Simulation summary

O interstitial near the SiO2–Si(110) interface (host a-SiO2, depth from interface 1: 4.8 Å, bonded neighbors: 2 Si at q = 0, 2 Si at q = -2) was studied in HSE06 (remark: one site in one model; shallow levels aren't counted; the defect moves or rebonds away from this site; its depth differs with its charge), where its stable charge with the Fermi level at the VBM of Si equals 0.00 e and its stable charge with the Fermi level at the CBM of Si equals -2 e.
Within r²SCAN, cleavage through a sheet of Ag on Mo sites in the (100) plane of Mo (Im-3m) (2.52 Ag per nm² or 1 per 4 primitive cells of the plane, neutral cell, cut between atomic planes 1.58 Å apart, with Ag on the relaxed surface after cleaving) (remark: r2SCAN probably overstates the clean faces' magnetism) is found to have a work function (of the face with Ag) of 3.77 eV.
A Cl atom (in AlCl2; bonded to Al) of the adsorbed product of the step O-H* + AlCl3 → O-AlCl2* + HCl on bixbyite (Ia-3) In2O3 with a hydroxylated (111) face carrying bridging OH at an areal density of 3.4 nm⁻² (adsorbed at an areal density of 0.56/nm²) was studied in r2SCAN+rVV10 (remark: the product may have lower forms), where its bond length Cl-Al equals 2.10 Å and its height above the adsorbate-free surface's top heavy atom equals 2.2 Å.
The reaction Ga(CF3COO)2* + F* + CF3COOH(g) → Ga(CF3COO)3* + HF(g) at a top Ga atom (originally bonded to 3 F and 2 O) on fluorine-passivated β-Ga2O3(010) with 11.6 fluorine atoms per nm² (surface unit cell of 1.37 nm²) was studied in r2SCAN+rVV10 (remark: not checked against measurements; a state may be metastable; the surface is metastable, as it has a lower form), where its reaction energy of the ligand's uptake equals 0.27 eV.
Within HSE06 ΔSCF on r2SCAN+rVV10 geometries, a C atom (in C11H10Co2O5; bonded to H, C and 2 Co) of the adsorbed product of the step CCTBA → CO* + C11H10Co2O5* (CCTBA dissociates at its Co-C bond) on bare α-Al2O3(0001) (coverage 0.73 per nm²) (remark: its lab check passed, but had no case like this; the product may have lower forms) is found to have a core-level C 1s binding energy (from the vacuum level of the adsorbate-free surface, calibrated to one measured line) of 289.07 eV.
Within r2SCAN+rVV10//rev-vdW-DF2, the reaction Cu(acac)2(g) + 4 [AlH(CH3)2]2(g) → CuAl2(s) + 2 Al(acac)(CH3)2(g) + 4 Al(CH3)3(g) + 4 H2(g) (acac: acetylacetonate) (remark: this method missed its lab check, putting depositions too far uphill) is found to have an electronic reaction energy of -2.77 eV, a reaction free energy with each gas at 1 bar (200 °C) of -6.24 eV, a reaction free energy with each gas at 1 bar (300 °C) of -6.90 eV and a reaction free energy with each gas at 1 bar (400 °C) of -7.57 eV.
A N vacancy neighboring a S atom occupying a N lattice site in wurtzite GaN (P63mc) (spin state with total moment 1 μB for defect charge +1 and 0 μB for defect charge 0) was studied in HISS (remark: such values missed their lab check), where its relaxation energy (charge +1, from the geometry of charge 0) equals 0.80 eV, its Huang Rhys factor (charge +1, from the geometry of charge 0) equals 27, its effective phonon energy (charge +1, along the +1/0 configuration coordinate) equals 26 meV, its relaxation energy (charge 0, from the geometry of charge +1) equals 0.81 eV, its Huang Rhys factor (charge 0, from the geometry of charge +1) equals 25 and its effective phonon energy (charge 0, along the +1/0 configuration coordinate) equals 29 meV.
Within r²SCAN, an Ag interstitial defect in ordered Hf0.5Zr0.5O2 (P-1) (alloy with ordered site occupancies) is found to have a distance from the Ag atom to its nearest neighbour, O (charge +1) of 2.13 Å and a distance from the Ag atom to its nearest neighbour, O (charge -1) of 2.13 Å.